First-principles data

With r2SCAN+U, we obtain for tavorite-type iron fluorosulfate [C2/c] a net moment of 0.0 μB per atom. Calculations on orthorhombic PrGaC [Cmcm] with r2SCAN, with independent particles yield a film's extinction coefficient k at 193 nm of 2.03, a film's refractive index n at 193 nm of 1.68 and a thickness for an optical density of 3 at 193 nm of 53 nm. With Meep, on r2SCAN, we obtain for orthorhombic Fe2PdAl2B2 [Cmmm] a contrast of the mask's dense lines of 97.2 % and a mask's difference in best focus between two pitches of 5.5 nm. With r2SCAN with the gap of HSE06, with independent particles, we obtain for two-layer pseudowollastonite (CaSiO3) [C2/c] a film's extinction coefficient k at 365 nm of 0.00 and a film's refractive index n at 365 nm of 1.67.